First-principles data

DFT (PBEsol) predicts that BaCd2Sb2 [Cmc21] (on the lattice of BaCa2Sb2) has an average nearest-neighbor distance of 3.029 Å and an average first-shell bond length around the Cd site of 3.433 Å.
DFT (PBE) gives CuHfN2 [P3m1] (under uniaxial strain of -4.5% in the [0001] direction, other dimensions fixed) an average nearest-neighbor distance of 1.980 Å, a smallest first-neighbour distance of copper of 1.881 Å and a distance from Cu to its farthest first-shell neighbor of 2.061 Å.
DFT (PBE) gives Cs2CuF6 [Fm-3m] (-3% uniaxial strain along [111], other dimensions held) an average nearest-neighbor distance of 2.162 Å, a smallest first-neighbour distance of cesium of 3.181 Å and a distance from Cs to its farthest first-shell neighbor of 3.246 Å.
DFT (PBE) predicts that ordered Ge0.5Si0.5O2 [P6_3] (ε_biax = -1.5% in the (0001) plane, all other strains zero) has an average nearest-neighbor distance of 1.643 Å, a smallest first-neighbour distance of silicon of 1.612 Å and a distance from Si to its farthest first-shell neighbor of 1.634 Å.